GeSi₂Sn (space group Cc), -1% [001] uniaxial strain | MS-PBEl | energy relative to the unstrained cell: 1.115 meV/atom | uniaxial stress, positive in tension: -1.377 GPa
modified-fluorite O₂Ru | DFT (PBEsol) | density of states within about 0.4 eV of the Fermi level: 0.532 states/eV per atom | shear modulus (Hill average): 162.4 GPa | Young's modulus (Hill average): 415.6 GPa | elastic constant C11: 505.6 GPa | elastic constant C12: 219.1 GPa | elastic constant C44: 176.5 GPa [measured: C44 = 144 GPa (cubic Pa-3, Brillouin scattering)]
SeTe₂Zn₃ (space group Pmm2) | PET-MAD-S 1.6 (machine-learned potential) | shear modulus (Hill average): 25.77 GPa | Young's modulus (Hill average): 66.02 GPa | Poisson's ratio (Hill average): 0.281 | longitudinal speed of sound in a polycrystal: 3.910 km/s | transverse speed of sound in a polycrystal: 2.157 km/s | elastic Debye temperature: 240.0 K
IrNiPtSi₃ (space group R3m) | DFT (PBEsol) | density of states within about 0.2 eV of the Fermi level: 0.518 states/eV per atom | shear modulus (Hill average): 28.94 GPa | Young's modulus (Hill average): 81.83 GPa | elastic constant C11: 192.5 GPa | elastic constant C12: 151.3 GPa | elastic constant C13: 126.9 GPa
Co₆N (space group P3̄1m) | MACE-MPA-0 (machine-learned potential) | energy of formation: 0.09 eV per atom
HfS2 (space group Pca21) | DFT (r2SCAN) | energy of formation: -1.69 eV per atom
Cd₂Pb₂S₃Te (space group Cm), +0.8% [010] uniaxial strain | hybrid DFT (HSE06) | calculated band gap: 1.27 eV
NaSeTeY (space group R3m) | hybrid DFT (HSE06) | calculated band gap: 2.02 eV
GeIn₂S (space group I4̄2d) | hybrid DFT (HSE06) | calculated band gap: 0.58 eV
AlBa₂O₆Ta (space group Fm3̄m), pressurized to 5 GPa | DFT (LDA) | volume: 12.0 Å³ per atom
AlAsSZn (space group R3m), (0001)-plane biaxial strain: -2.4% | MACE-MPA-0 (machine-learned potential) | energy relative to the unstrained cell: 11.54 meV/atom | mean in-plane stress, positive in tension: -3.608 GPa
Ir₂MgTa (space group Pmmm) | DFT (r2SCAN) | transverse speed of sound in a polycrystal: 2.521 km/s | elastic Debye temperature: 335.7 K